DFT results

Ga5Al7 in C2/m, #12
functional: MACE-MPA-0 (machine-learned potential)
formation energy: 0.03 eV per atom